Heusler TiCo2Al, Rh_Co, 1 out of 16; r²SCAN; DOS within ~0.4 eV of EF: 0.345 states/eV per atom; total spin magnetic moment of the cell: 8 μB; largest local spin magnetic moment μ_spin: 0.953 μB
macedonite (PbTiO3), Li_Ti, 1 out of 6; r²SCAN+SOC; substitution energy: 8.3 eV
BaTaRuAs2 in I-4m2, Al substituting for As, 1 in 10; GGA-PBEsol; substitution energy: 1.7 eV
CoAl12 in Im-3, No. 204, (001) facet, film 3.7 angstroms in thickness; optPBE-vdW; workfunction: 4.1 eV
Sc3Hf2ZrN6 in C2/m, No. 12, (010) facet, film 9.5 angstroms in thickness; HSEsol; theoretical bandgap energy: 0.0 eV
Cd2SeTe in I-42d, (110) surface, 6.7 Å film; BLYP; surface energy σ: 0.2 J m-2
Ta2Mo in P-3m1, No. 164; GGA-PBEsol; mean atomic volume: 17 Å3/atom
Cd5Zn2Se3Te4 in P1, No. 1, V_Te× (site 1 of 4), simulation box of 28 atoms; GGA-PBEsol; theoretical largest gap near EF: 0.980 eV; theoretical electronic gap between occupied and empty levels: 0.980 eV
YPd9In2 in P4/mmm; SOGGA; DOS within ~0.4 eV of EF: 0.743 states/eV per atom
D88 Zr5Si3, As_Si, 1 out of 12; r²SCAN; DOS within ~0.4 eV of EF: 0.497 states/eV per atom
Ta7Cr6 in R-3m, (10-11) surface, 12.6 Å film; r²SCAN; workfunction: 4.1 eV
Na3VO3S in R3c, No. 161, N_S, 1 out of 4; HLE17; total spin magnetic moment of the cell: 0.994 μB; largest local spin magnetic moment μ_spin: 0.741 μB